Formula, Symmetry, System, Theory, Remark, Highest zone-center phonon frequency [cm-1]
C3FN, "P21/m, No. 11", -, HSE06+D3, without LO-TO splitting, 2485
Mg2Co3Ga, R-3m, "+2% biaxial strain in the (0001) plane, other dimensions held", DFT (PBEsol), without LO-TO splitting, 321